Calculated properties

We ran r2SCAN on neutral V$_{\mathrm{Ni}}$ (site 2 of 3) in Ca$_2$Ni$_4$ZnP$_3$ in P$\bar{4}$m2, No. 115 (supercell size: 30 atoms) and found that its average outward displacement of the defect's nearest neighbors is 0.064 angstrom and its maximum change in position of a host atom is 0.114 angstrom.

We ran r2SCAN on a neutral Se-on-Na antisite (site 2 of 2) in Na2BeGeSe4 in I-4 (32-atom cell) and found that its average outward displacement of the defect's nearest neighbors is -0.173 angstrom and its maximum change in position of a host atom is 0.200 angstrom.

We ran r2SCAN on neutral Rh$_{\mathrm{Mg}}$ (13-fold site) in Mg$_6$RhAg in I4/mmm, No. 139 (supercell size: 72 atoms) and found that its average outward displacement of the defect's nearest neighbors is -0.093 angstrom and its maximum change in position of a host atom is 0.192 angstrom.

When neutral V$_{\mathrm{O}}$ (site 3 of 5) in silver bismuth tungstate (AgBiW$_2$O$_8$) in C2/m, No. 12 (supercell size: 24 atoms) is calculated with PBEsol, the average outward displacement of the defect's nearest neighbors is 0.124 angstrom and the maximum change in position of a host atom is 0.830 angstrom.

We ran r2SCAN on neutral V$_{\mathrm{Ca}}$ in BaCaZnS$_3$ in Cmcm, No. 63 (supercell size: 36 atoms) and found that its average outward displacement of the defect's nearest neighbors is 0.045 angstrom and its maximum change in position of a host atom is 0.136 angstrom.

When neutral V$_{\mathrm{S}}$ in ThAsS in P4/nmm, No. 129 (supercell size: 24 atoms) is calculated with r2SCAN, the average outward displacement of the defect's nearest neighbors is 0.022 angstrom and the maximum change in position of a host atom is 0.034 angstrom.

We ran r2SCAN on neutral V$_{\mathrm{Ag}}$ in LaAgSeTe in R$\bar{3}$m, No. 166 (supercell size: 32 atoms) and found that its average outward displacement of the defect's nearest neighbors is -0.004 angstrom and its maximum change in position of a host atom is 0.098 angstrom.

We ran r2SCAN on neutral V$_{\mathrm{Ni}}$ (site 2 of 4) in Ti$_2$Ni$_9$Zn in P4/mmm, No. 123 (supercell size: 48 atoms) and found that its average outward displacement of the defect's nearest neighbors is -0.020 angstrom and its maximum change in position of a host atom is 0.068 angstrom.

When neutral Sc$_{\mathrm{Ag}}$ in La$_2$ScAg in P4mm, No. 99 (supercell size: 32 atoms) is calculated with r2SCAN, the average outward displacement of the defect's nearest neighbors is 0.188 angstrom and the maximum change in position of a host atom is 0.189 angstrom.

We ran HSE06 on neutral V$_{\mathrm{Mo}}$ in Ni$_2$Mo$_3$O$_8$ in P6$_3$mc, No. 186 (supercell size: 26 atoms) and found that its average outward displacement of the defect's nearest neighbors is 0.083 angstrom and its maximum change in position of a host atom is 0.558 angstrom.

When a neutral Hf-on-In antisite in Hf6PdIn2 in P-62m (27-atom cell) is calculated with r2SCAN, the average outward displacement of the defect's nearest neighbors is -0.013 angstrom and the maximum change in position of a host atom is 0.056 angstrom.

We ran r2SCAN on neutral V$_{\mathrm{Sc}}$ (site 1 of 2) in Y$_2$Sc$_4$InN$_7$ in C2/m, No. 12 (supercell size: 42 atoms) and found that its average outward displacement of the defect's nearest neighbors is 0.172 angstrom and its maximum change in position of a host atom is 0.222 angstrom.

When neutral Mo$_{\mathrm{W}}$ (next to 4 Mo and 4 W) in TaW$_2$Mo in F$\bar{4}$3m, No. 216 (supercell size: 32 atoms) is calculated with r2SCAN, the average outward displacement of the defect's nearest neighbors is -0.002 angstrom and the maximum change in position of a host atom is 0.003 angstrom.

When neutral V$_{\mathrm{S}}$ (site 2 of 2) in CsNa$_2$CuS$_2$ in I4mm, No. 107 (supercell size: 30 atoms) is calculated with r2SCAN, the average outward displacement of the defect's nearest neighbors is -0.716 angstrom and the maximum change in position of a host atom is 0.716 angstrom.

When neutral V$_{\mathrm{Mo}}$ (site 6 of 7) in ordered W$_{0.25}$Mo$_{1.75}$N in Pmm2, No. 25 (supercell size: 24 atoms) is calculated with r2SCAN, the average outward displacement of the defect's nearest neighbors is 0.015 angstrom and the maximum change in position of a host atom is 0.270 angstrom.

We ran r2SCAN on a neutral Hf-on-Rh antisite in Hf3Rh2In3 in P31m (48-atom cell) and found that its average outward displacement of the defect's nearest neighbors is 0.076 angstrom and its maximum change in position of a host atom is 0.163 angstrom.

We ran r2SCAN on neutral Hg$_{\mathrm{Zn}}$ (site 2 of 2) in Hg$_3$Zn$_4$S$_7$ in I$\bar{4}$m2, No. 119 (supercell size: 28 atoms) and found that its average outward displacement of the defect's nearest neighbors is 0.180 angstrom and its maximum change in position of a host atom is 0.188 angstrom.

We ran r2SCAN on neutral V$_{\mathrm{Al}}$ (next to 4 As) in In$_3$Al$_3$P$_2$As$_4$ in C222, No. 21 (supercell size: 24 atoms) and found that its average outward displacement of the defect's nearest neighbors is -0.178 angstrom and its maximum change in position of a host atom is 0.199 angstrom.

When a neutral Ge-on-In antisite in Sr5InGe2 in Fmmm (32-atom cell) is calculated with r2SCAN, the average outward displacement of the defect's nearest neighbors is -0.109 angstrom and the maximum change in position of a host atom is 0.165 angstrom.

We ran r2SCAN on neutral In$_{\mathrm{Bi}}$ in Bi$_2$InSe$_4$I in C2/m, No. 12 (supercell size: 24 atoms) and found that its average outward displacement of the defect's nearest neighbors is -0.051 angstrom and its maximum change in position of a host atom is 0.287 angstrom.

When a neutral Ta-on-Sc antisite in ScTaO4 in P2/m (24-atom cell) is calculated with r2SCAN+D3(BJ), the average outward displacement of the defect's nearest neighbors is -0.063 angstrom and the maximum change in position of a host atom is 0.088 angstrom.

We ran r2SCAN on neutral Co$_{\mathrm{Ni}}$ (site 1 of 2) in CoNi$_2$CuAl$_4$ in P4mm, No. 99 (supercell size: 32 atoms) and found that its average outward displacement of the defect's nearest neighbors is -0.007 angstrom and its maximum change in position of a host atom is 0.021 angstrom.

When neutral V$_{\mathrm{O}}$ (next to 1 Ge and 2 Hf) in ordered HfSn$_{0.5}$Ge$_{0.5}$O$_4$ in P2/m, No. 10 (supercell size: 24 atoms) is calculated with r2SCAN, the average outward displacement of the defect's nearest neighbors is -0.015 angstrom and the maximum change in position of a host atom is 0.253 angstrom.

When neutral V$_{\mathrm{In}}$ (next to 2 As and 2 N) in In$_2$Al$_2$NAs$_3$ in Amm2, No. 38 (supercell size: 32 atoms) is calculated with r2SCAN, the average outward displacement of the defect's nearest neighbors is 0.138 angstrom and the maximum change in position of a host atom is 0.393 angstrom.